Calculations on Ag2GaBSSe3 [P1, triclinic] with PBEsol yield an effective mass of electrons of 0.13 m₀. With DD-RSH-CAM, we obtain for VCoSi [F-43m, cubic] a calculated energy band gap of 1.3 eV. With rVV10, we obtain for Hg2TeSe [Pmn2_1, orthorhombic] a cell volume per atom of 32 A^3/atom. Calculations on Cu2Al2S3Te [C2, monoclinic] ((100)-plane biaxial strain: +1.5%) with HSE06 yield a calculated energy band gap of 2.3 eV. With TASK, we obtain for Zn2GeSiAs4 [I-4] a calculated smallest direct gap of 1.617 eV. Calculations on WNi2Al [P4/mmm, tetragonal] with LDA yield a formation energy per atom of -0.3 eV per atom. With PBEsol, we obtain for MgHfSb [P4/nmm, tetragonal] a bulk modulus B0 of 79 GPa. With HSE06, we obtain for Ga4AlSb5 [Imm2, orthorhombic] an effective mass of electrons of 0.05 m₀.